Computed values

We ran DFT (PBEsol) on PdNi3 (space group #47) (remark: without LO-TO splitting) and found that its highest zone-center phonon is 273 cm-1.